Simulation summary

DFT-PBEsol predicts that interstitial N at the coincidence interface of Al3Sc(111) with N-terminated WC-type TaN(0001) (one solute atom per 0.87 nm², matched at 1:4 surface cells, rotated by 0°, TaN strained by -1.6% and -1.6%) (remark: not checked against measurements; an idealized interface, with no sites tried inside the TaN) has a segregation energy from an interstitial site in bulk Al3Sc (negative if bound) (most stable site) of -0.08 eV. LAK on r2SCAN geometries predicts that an O atom (bonded to 3 In; 3.55 Å from the defect) at interstitial H (charge +1; as a hydroxyl; nearest metals In at 2.6 Å, In at 2.7 Å, In at 2.8 Å, In at 2.9 Å and In at 3.1 Å) in amorphous In2O3 (remark: such values missed their lab check; a learned potential made the glass) has a quadrupole coupling C_Q of ¹⁷O of 5.15 MHz.